Simulation summary

At the HSE06 hybrid DFT level, tetragonal MnPd2Pt (No. 123) shows a bulk elastic modulus of 169 GPa.

At the PET-OMat-S (machine-learned potential) level, hexagonal GaGeN2Ti4 (No. 187) shows a bulk elastic modulus of 152 GPa.

According to DFT (PBEsol), Au2Ag2In3Sn5 (Fmm2) has a bulk elastic modulus of 70 GPa.

At the PET-MAD-S 1.6 (machine-learned potential) level, cubic Br6Fr2KY (No. 225) shows a bulk elastic modulus of 14 GPa.

At the PET-OMat-S (machine-learned potential) level, rhombohedral Cd3Hg4Se2Te5 (No. 160) shows a bulk elastic modulus of 36 GPa.

At the DFT (PBEsol) level, Hg3Zn2Te5 (R3m) shows a bulk elastic modulus of 44 GPa.

According to DFT (PBEsol), tetragonal Ag2CaCu2 (No. 139) has a bulk elastic modulus of 81 GPa.

According to PET-OMat-S+D3(BJ) (machine-learned potential), trigonal O2SSc2 (No. 164) has a bulk elastic modulus of 142 GPa.

At the AM05 level, tetragonal GeMg2Sb4Si (No. 82) shows a bulk elastic modulus of 44 GPa.

According to DFT (PBEsol), tetragonal Cd4SSeTe2 (No. 121) has a bulk elastic modulus of 48 GPa.

At the DFT (PBEsol) level, orthorhombic AlGa3NP3 (No. 25) shows a bulk elastic modulus of 100 GPa.

At the PET-MAD-S 1.6 (machine-learned potential) level, In4Al2N5P (P3m1) shows a bulk elastic modulus of 133 GPa.